When Ni7PdCu2Ag2 (space group P1) is calculated with GGA-PBEsol, the density of electronic states g(E) within roughly 0.4 eV on either side of the Fermi level is 1.425 states/eV per atom, the spin polarisation of the electronic states near the Fermi level is -48.49 %, the largest local magnetic moment (spin contribution) is 0.513 μ_B and the mixing enthalpy with respect to C2/m Pd4CuAg and C2/m Ni4CuAg is 10.04 meV/atom.
When the (100) face of Sr2CuGe2O7 (space group P-42_1m) (12.4 Å thick film) is calculated with r²SCAN+D3(BJ), the largest local magnetic moment (spin contribution) is 0.652 μ_B.
When a (110) film of LaPt (about 13 Å thick) is calculated with BLYP, the density of electronic states g(E) within roughly 0.2 eV on either side of the Fermi level is 0.591 states/eV per atom.
We ran HSE on Sb substituting for Te in Cu2ZnSiSe2Te2 (space group C2) (1 in 12) (remark: doubtful: it includes the strain energy of another functional's geometry) and found that its substitutional energy is 1.5 eV.
When Sn(Sb) in Sc4C2SbP (space group P-6m2) (sublattice concentration 1/4) is calculated with HSE, the density of electronic states g(E) within roughly 0.4 eV on either side of the Fermi level is 0.157 states/eV per atom.
We ran HSE on neutral antisite vanadium on the W sublattice in WTi2VC4 (space group R-3m) (32-site supercell) and found that its density of electronic states g(E) within roughly 0.4 eV on either side of the Fermi level is 0.306 states/eV per atom.
We ran r²SCAN on HfIn2 (space group P4/mmm) and found that its density of electronic states g(E) within roughly 0.4 eV on either side of the Fermi level is 0.654 states/eV per atom.
We ran r²SCAN on the (0001) surface of Rh3In4 (space group R-3m) (21.7 Å film) and found that its density of electronic states g(E) within roughly 0.2 eV on either side of the Fermi level is 0.462 states/eV per atom.
When the (010) face of Ba3Sc2Bi4 (space group C2/m) (9.9 Å thick film) is calculated with r²SCAN, the electron affinity is 3.0 eV.
We ran r²SCAN on Cu(Ge) in D019 Fe3Ge (sublattice concentration 1/6) and found that its substitutional energy is 0.6 eV.
When V(Au)^{0} (next to 12 Au) in NiAu7 (space group Fm-3m) (32-site supercell) is calculated with GGA-PBEsol (remark: doubtful: the average over energy may be far from the value at the Fermi level itself, and can even change the other way), the density of electronic states g(E) within roughly 0.4 eV on either side of the Fermi level is 0.544 states/eV per atom.
When the (10-10) face of Y2RhGa3 (space group P6_3/mmc) (9.4 Å thick film) is calculated with GGA-PBEsol, the surface energy γ is 1.2 J m⁻².
We ran r²SCAN+D3(BJ)-ATM on Pt(Ge) in germanium(IV) selenide (space group I-42d) (sublattice concentration 1/16) and found that its calculated energy gap between occupied and unoccupied states is 0.406 eV.
We ran GGA-PBEsol on the (110) surface of Ta4Ru5Zn (space group P4/mmm) (6.7 Å film) and found that its surface energy γ is 2.4 J m⁻².
When RhSbO4 (space group I41md) is calculated with r²SCAN, the formation energy is -1.3 eV per atom.
When V(As)^{0} in monazite-type lanthanum orthoarsenate (24-atom simulation cell, with respect to the elemental phases) is calculated with r²SCAN+D3(BJ)-ATM (remark: doubtful: it includes the strain energy of another functional's geometry), the defect formation energy is 8.1 eV.
We ran MACE-MPA-0 (machine-learned potential) on CoNi2Zn (space group R-3m) and found that its G_Hill is 77.26 GPa, its Hill Young's modulus E_H is 201.9 GPa, its single-crystal elastic constant C11 is 298.3 GPa, its single-crystal elastic constant C12 is 116.9 GPa, its single-crystal elastic constant C13 is 103.3 GPa and its single-crystal elastic constant C33 is 320.3 GPa.
When Cl(B) in TbRh3B2 (space group P6/mmm) (sublattice concentration 1/12) is calculated with GGA-PBEsol, the length of lattice vector a is 5.364 Å, the unit cell dimension c is 3.179 Å, the average distance from the dopant site to its 6 nearest neighbors is 2.489 Å and the volume change per atom is 2.905 %.
When boron monoselenide (space group Fmm2) is calculated with GW (G0W0 from r²SCAN), the calculated minimum direct energy gap is 4.305 eV.
When V(Te)^{0} (site 1 of 2) in Y6SbTe3S2 (space group C2/m) (36-atom simulation cell, with respect to the elemental phases) is calculated with MACE-MPA-0 (machine-learned potential), the defect formation energy is 3.5 eV.
We ran GGA-PBEsol on the (100) face of calcium ferrate(IV) (space group Pnma) (10.5 Å thick film) and found that its total magnetic moment per atom is 0.6 μB per atom.
We ran r²SCAN+rVV10 on a neutral Cu interstitial in Sr2NH (space group R-3m) (28-atom cell) and found that its net magnetic moment of the simulation cell (spin only) is 1 μ_B and its largest local magnetic moment (spin contribution) is 0.100 μ_B.
We ran LDA on Hf(Ti) in Heusler TiPd2Al (space group Fm-3m) (sublattice concentration 1/8) and found that its density of electronic states g(E) within roughly 0.4 eV on either side of the Fermi level is 0.743 states/eV per atom.
We ran r²SCAN+rVV10 on La-438 (space group I4/mmm) (remark: doubtful) and found that its density of electronic states g(E) within roughly 0.4 eV on either side of the Fermi level is 0.193 states/eV per atom.
When the (11-20) face of BeZn2SeTe2 (space group P3m1) (10.2 Å thick film) is calculated with HSE, the electron affinity is 3.2 eV.
We ran r²SCAN+D3(BJ)-ATM on Ga2Al5GeSb8 (space group P1) (close pair) and found that its E_int of the pair (< 0 for attraction) is -0.041 eV.
We ran MS0 on the (100) face of TaNb2Ge2 (space group P4/mbm) (10.2 Å thick film) and found that its density of electronic states g(E) within roughly 0.2 eV on either side of the Fermi level is 0.530 states/eV per atom.
When S(Te) (site 4 of 4) in Mo3VSe4Te4 (space group P3m1) (S doping level: 25%) is calculated with HSE, the calculated energy gap between occupied and unoccupied states is 0.157 eV, the net magnetic moment of the simulation cell (spin only) is 1 μ_B and the largest local magnetic moment (spin contribution) is 1.237 μ_B.
When the (001) face of UPb2TeO8 (space group P2_1/c) (11.9 Å thick film) is calculated with GGA-PBEsol, the electron affinity is 4.1 eV.
When a two-dimensional crystal of Hf3Ti2Se8Te2 is calculated with LDA, the vacuum work function is 5.4 eV.
We ran HSE on the (100) face of Hf2In5 (space group P4/mbm) (5.1 Å thick film) and found that its density of electronic states g(E) within roughly 0.2 eV on either side of the Fermi level is 0.494 states/eV per atom.
We ran r²SCAN+D3(BJ)-ATM on Sb(Si) in bismuth metasilicate (space group Cmc2_1) (sublattice concentration 1/4) and found that its net magnetic moment of the simulation cell (spin only) is 1 μ_B and its largest local magnetic moment (spin contribution) is 0.187 μ_B.